Computed values

1. BaCr2Te4 [Pnma]: r2SCAN+rVV10 net magnetic moment μ 0.00 μB per atom
2. AgNiO3 [Cmmm]: r²SCAN net magnetic moment μ 0.00 μB per atom
3. ordered In0.6Ga0.4Sb [C2]: r2SCAN+rVV10 net magnetic moment μ 0.00 μB per atom
4. Au3IrOF4 [C2]: r²SCAN net magnetic moment μ 0.00 μB per atom